## At4 Be1 Zn1 in C2, No. 5
optB86b-vdW results
remark: doubtful: it includes the strain energy of another functional's geometry
enthalpy of mixing ΔH<sub>mix</sub> from the Ibam end members BeAt<sub>2</sub> and ZnAt<sub>2</sub>: 7.321 meV per atom